Computed values

Task: estimate the rev-vdW-DF2 result for a 6-layer WSe2 with stacking sequence AbA-BcB-AbA-BcB-CaC-AbA (sites lettered from the bottom, anions in capitals) (remark: not checked against measurements; sensitive to the choice of valence shells).
Answer: interlayer binding energy (per interface) 22.49 meV/Å²